HfZr3N(010) (Pmn21), top layer HfZr, then 2 Zr; r²SCAN; scalar surface stress ½ Tr f (positive if tensile) 0.8 N/m
Ag2Zn(101) (I4/mmm), top layer Ag, then Zn; r²SCAN; specific surface energy 1.07 J/m²
GaAl2As3 (Cc), Cr on Ga's site; r2SCAN with HSE06 band edges; PL FWHM (300 K, hole capture, initial charge -1) 0.21 eV
Pb2O3 (lead sesquioxide) (P21/c), oxygen-site carbon (CO), 4e site (0.06, 0.07, 0.36); r2SCAN with HSE06 band edges (remark: further charges may be stable); ZPL (h⁺ capture at q = -1) 1.17 eV; structural relaxation energy after a defect of charge -1 captures a hole 0.41 eV; average phonon energy ⟨ħω⟩ for hole trapping at a defect of charge -1 54 meV; classical barrier height E_b for nonradiative h⁺ capture at q = -1 0.35 eV; free-to-bound emission peak (radiative hole capture, initial q = -1) 0.76 eV; PL FWHM (300 K, hole capture, initial charge -1) 0.40 eV